DFT results

| compound | space group | functional | refractive index at long wavelengths | electronic permittivity | refractive index at 589 nm | birefringence at long wavelengths | birefringence at 589 nm | Abbe number |
|---|---|---|---|---|---|---|---|---|
| Li₂AcAlO₄ | I4̄2m | r2SCAN shifted to the HSE06 gap + spin-orbit coupling | 1.80 | 3.25 | 1.83 | 0.032 | 0.034 | 52 |